We ran r²SCAN on HSE06 geometries on Mg on Al's site next to N on O's site in alpha-Al2O3 in R-3c (charge 0, spin 1, about C1 symmetry, nucleus: O with 4 Al at 1.85 to 2.01 Å, 2.63 Å from the atom with the most spin) and found that its ¹⁷O C_Q is 1.74 MHz and its net unpaired spin inside the atomic Voronoi polyhedron is 0.053 electrons.

When a Cl_{O}-Ta_{Zr} pair in monoclinic ZrO2 (charge 0, spin 1, on the O site with 3 Zr at a mean 2.09 Å, about C1 symmetry, nucleus: O with 3 Zr at 2.14 to 2.29 Å and 1 Ta at 2.22 Å, 2.22 Å from the atom with the most spin) is calculated with r²SCAN on HSE06 geometries, the ¹⁷O C_Q is -1.70 MHz and the net unpaired spin inside the atomic Voronoi polyhedron is 0.063 electrons.

We ran r²SCAN on HSE06 geometries on Lu on Hf's site in HfO2 in Pca21 (charge +1, spin 1, about C1 symmetry, nucleus: O with 2 Hf at 2.12 to 2.16 Å, 1 Lu at 2.35 Å and 1 O at 2.36 Å, with the most spin) (remark: a lower, rearranged state exists; the electron may be partly the host's own) and found that its ¹⁷O C_Q is -8.81 MHz and its net unpaired spin inside the atomic Voronoi polyhedron is 0.548 electrons.